Simulation summary

| crystal | space group | method | result |
|---|---|---|---|
| Mg2CrNb2O8 | C2/c | r2SCAN+U | enthalpy of formation -2.87 eV per atom |
| Li3SmY2S6 | C2/m | r2SCAN | atomic volume 20.8 A^3/atom |
| monoclinic K2AgCu2Cl6 | C2/m, no. 12 | r2SCAN+U+rVV10 | color coordinate L* 34; CIE a* -4; b* coordinate in CIELAB colour space 9; CIELAB chroma C* 10 |
| tetragonal Ca3Zn2Ga | P4/mmm, no. 123 | r2SCAN | bulk modulus K 39 GPa |
| tetragonal Ba2InO3I | P4/nmm, no. 129 | r2SCAN | r²SCAN energy gap without spin-orbit interaction 2.39 eV |
| rhombohedral Ti2InC | R-3m, no. 166 | r2SCAN | optical absorption per unit volume of a small spherical particle in water between 400 and 700 nm 13 μm²/μm³; optical absorption per unit volume of a small spherical particle in water between 700 and 1350 nm 4.8 μm²/μm³ |
| orthorhombic NiAuGa | Cmcm, no. 63 | r2SCAN | atomic volume 14.6 A^3/atom |
| hexagonal Pd3Al2 | P63/mmc, no. 194 | r2SCAN | worst-axis ρ0λ 26.1 ×10⁻¹⁶ Ω m² |
| orthorhombic Ti2Ga2Al | Cmc21, no. 36 | r2SCAN | free-carrier plasma energy without interband screening 2.72 eV; lowest unscreened intraband plasma energy over electric-field directions 2.32 eV; lowest plasmon energy 16.40 eV; solar absorptance of an opaque sample 44 %; luminous transmittance T_lum for a 10 nm thin film 25 %; spectral width of the hyperbolic regime 0.00 eV |
| monoclinic Re3HS4 | C2/m, no. 12 | r2SCAN+SOC | spin-splitting energy ΔE (VB) 0.00 meV; valence-band spin-splitting strength αv 0.00 eV Å; spin-splitting energy ΔE (CB) 0.00 meV; spin-splitting coefficient α for conduction electrons 0.00 eV Å |
| Mg2Ga2Te5 | P-3m1 | r2SCAN+rVV10 | splitting of the top two valence bands 0.00 eV |
| triclinic C30H26Co3O16 | P-1, no. 2 | r2SCAN+rVV10 shifted to the HSE06 gap | direct optical absorption onset E_onset at 1 μm⁻¹ 2.95 eV; theoretical onset–gap separation (E_onset − E_gap) 0.02 eV; direct optical absorption onset E_onset at 10 μm⁻¹ 3.96 eV; direct optical absorption coefficient α at λ = 589 nm 0.00 per μm; ideal solar conversion efficiency of a 0.5 micron thick PV cell without phonon-assisted absorption 4.6 % |
| cubic Li2AgBi | F-43m, no. 216 | r2SCAN | C11 49.7 GPa; C12 41.5 GPa; C44 41.3 GPa |
| SrGaAl3 | I4mm | r2SCAN | worst-axis ρ0λ 47.5 ×10⁻¹⁶ Ω m² |
| Ca3Ni8Au | R3m | r2SCAN | magnetic moment per atom 0.23 μB per atom |
| Sr3PdSn3Bi2 | P-62m | r2SCAN+rVV10 | interband ε2 at 3 eV 10; interband ε2 at 5 eV 7.3 |
| tetragonal Sc4RuAg3 | P4/mmm, no. 123 | r2SCAN | C11 158 GPa; C12 70.3 GPa; C13 81.7 GPa; C33 121 GPa; C44 44.8 GPa; C66 40.1 GPa |
| rhombohedral YInGa2Br6 | R3, no. 146 | r2SCAN+rVV10 | E above hull 111 meV atom⁻¹; cohesive energy of the solid 3.35 eV per atom; ρ_calc 3.96 g/cm³ |
| tetragonal MgZr12Al3 | P4/mmm, no. 123 | r2SCAN | C11 146 GPa; C12 72.5 GPa; C13 72.2 GPa; C33 145 GPa; C44 70.8 GPa; C66 71.3 GPa |
| tetragonal TiVCu4Zn2 | P4/mmm, no. 123 | r2SCAN | worst-axis ρ0λ 25.8 ×10⁻¹⁶ Ω m² |
| Sc4Rh2CuGa | R-3m | r2SCAN | 3d-projected electron count per Sc site in the occupied bands 1.8; occupied Sc 3d band centre relative to EF -2.23 eV; 4d-projected electron count per Rh site in the occupied bands 8.4; occupied Rh 4d band centre relative to EF -2.74 eV; 3d-projected electron count per Cu site in the occupied bands 9.7; occupied Cu 3d band centre relative to EF -3.37 eV |
| monoclinic La3Ni4Zn2 | C2/m, no. 12 | r2SCAN | Zn-site Vzz 9.29 ×10²¹ V/m²; quadrupole asymmetry parameter for zinc 0.27; magnitude of e²qQ/h at the Zn site 27.4 MHz; frequency of the uppermost Zn NQR line 8.11 MHz |
| Ti3MoAl | Cmcm | r2SCAN | plasma frequency 2.48 eV; r.m.s. Fermi speed 1.91 ×10⁵ m/s; ρ0 × λ 17.2 ×10⁻¹⁶ Ω m²; ωp,min 2.28 eV; largest principal plasma frequency 2.68 eV; product of resistivity and electron mean free path along the most favourable axis 15.5 ×10⁻¹⁶ Ω m² |
| trigonal Rb3Na2PuF9 | P-3m1, no. 164 | r2SCAN | abs(m_spin) on Pu (SOC) 3.34 Bohr magnetons; total spin moment M_spin with spin–orbit coupling (SOC) 3.84 μB per formula unit |